Simulation summary

An O atom (neighbours Ga at 1.84 Å (which has 4 O), Ga at 1.92 Å (4 O), In at 2.24 Å (5 O), In at 2.46 Å (6 O); 3.13 Å from the defect) at an O vacancy (charge +2; the missing O was bonded to 1 In, 1 Ga and 1 Zn; nearest metals Zn at 1.7 Å, In at 2.1 Å, Ga at 2.9 Å, Zn at 3.2 Å and Zn at 3.5 Å) in melt-quenched amorphous InGaZnO4 (quench rate 270 K/ps) was studied in r²SCAN with half a core hole (remark: such values missed their lab check; a learned potential made the glass; includes a lasting rearrangement of the glass), where its O K-edge NEXAFS onset shift referenced to the same atom without the defect equals -0.38 eV and its centre-of-gravity shift of the O K-edge absorption spectrum with respect to the same atom in the defect-free cell equals 0.02 eV.